Compound	Case	Method	Remark	Result
Ge-Ge bond oxidation by aqueous peracetic acid (Ge cluster model GeH(GeH3)F-GeH3)	extra explicit H2O: 3, etchant: 1 mol/L, reaction type: multistep oxidation	PBE0-D3(BJ)/SMD//B3LYP-D4	this method missed its lab check; in ωB97M-V/SMD it lies below a neighboring minimum, so is no barrier from that side	ΔG(separated reactants → TS1) for Ge-O formation with 2 H transfers at 25 °C 56.4 kJ mol⁻¹
the aqueous cleavage of the Si-Si bond of SiH-Si under the dimer of a nine-atom cage cut from Si(100) and capped with H (a cluster model of silicon) by HF	3 further explicit waters, etchant at 1 mol/L, direct path with no adduct	ωB97M-V/C-PCM//B3LYP-D4	this method missed its lab check; no saddle was found, so a constrained structure stands in for it	Gibbs energy of the first transition state relative to the separated reactants (Si-F forms, Si-Si breaks and 2 H transfers, 25 °C) 130.3 kJ/mol